Zn₉Cu₃Zr (C2/m, monoclinic)
functional: r²SCAN
average atomic basin volume of zirconium from Bader analysis: 15.8 Å3
average atomic basin volume of copper from Bader analysis: 13.0 Å3
average atomic basin volume of zinc from Bader analysis: 14.0 Å3

Rh₂CoYC (P4/mmm, tetragonal)
functional: r²SCAN
average atomic basin volume of yttrium from Bader analysis: 13.0 Å3
average atomic basin volume of cobalt from Bader analysis: 12.4 Å3
average atomic basin volume of rhodium from Bader analysis: 17.1 Å3
average atomic basin volume of carbon from Bader analysis: 8.3 Å3

CaFeBN (P4/nmm)
functional: r²SCAN
average atomic basin volume of calcium from Bader analysis: 11.5 Å3
average atomic basin volume of iron from Bader analysis: 13.0 Å3
average atomic basin volume of boron from Bader analysis: 7.7 Å3
average atomic basin volume of nitrogen from Bader analysis: 16.3 Å3

GaSrBaGeN (P2₁/m, monoclinic)
functional: r2SCAN+rVV10
average atomic basin volume of barium from Bader analysis: 27.2 Å3
average atomic basin volume of strontium from Bader analysis: 20.6 Å3
average atomic basin volume of gallium from Bader analysis: 19.3 Å3
average atomic basin volume of germanium from Bader analysis: 37.5 Å3
average atomic basin volume of nitrogen from Bader analysis: 19.1 Å3

cubic rubidium nickel trifluoride (Pm3̄m, cubic)
functional: r2SCAN+U
average atomic basin volume of rubidium from Bader analysis: 21.0 Å3
average atomic basin volume of nickel from Bader analysis: 8.8 Å3
average atomic basin volume of fluorine from Bader analysis: 12.7 Å3

Ti2IrS6 (C2/m)
functional: r2SCAN+rVV10
average atomic basin volume of titanium from Bader analysis: 8.6 Å3
average atomic basin volume of iridium from Bader analysis: 15.1 Å3
average atomic basin volume of sulfur from Bader analysis: 23.1 Å3

Ir₅Cr₂Mo (Fmm2, orthorhombic)
functional: r²SCAN
average atomic basin volume of molybdenum from Bader analysis: 12.0 Å3
average atomic basin volume of chromium from Bader analysis: 9.4 Å3
average atomic basin volume of iridium from Bader analysis: 16.3 Å3

AlPd₆Y (P4/mmm, tetragonal)
functional: r²SCAN
average atomic basin volume of yttrium from Bader analysis: 13.1 Å3
average atomic basin volume of palladium from Bader analysis: 17.7 Å3
average atomic basin volume of aluminum from Bader analysis: 7.6 Å3

GaScO₃ (P6₃/mmc, hexagonal)
functional: r²SCAN
average atomic basin volume of scandium from Bader analysis: 8.4 Å3
average atomic basin volume of gallium from Bader analysis: 7.8 Å3
average atomic basin volume of oxygen from Bader analysis: 12.9 Å3

strontium tetrachloroaluminate (I4₁/acd, tetragonal)
functional: r2SCAN+rVV10
average atomic basin volume of strontium from Bader analysis: 18.8 Å3
average atomic basin volume of aluminum from Bader analysis: 4.5 Å3
average atomic basin volume of chlorine from Bader analysis: 35.5 Å3

RuCo₂La₈ (C2/m, monoclinic)
functional: r²SCAN
average atomic basin volume of lanthanum from Bader analysis: 32.7 Å3
average atomic basin volume of cobalt from Bader analysis: 26.4 Å3
average atomic basin volume of ruthenium from Bader analysis: 31.7 Å3

CuCaBaGe₃ (Fmmm, orthorhombic)
functional: r²SCAN
average atomic basin volume of barium from Bader analysis: 26.4 Å3
average atomic basin volume of calcium from Bader analysis: 15.8 Å3
average atomic basin volume of copper from Bader analysis: 20.6 Å3
average atomic basin volume of germanium from Bader analysis: 27.6 Å3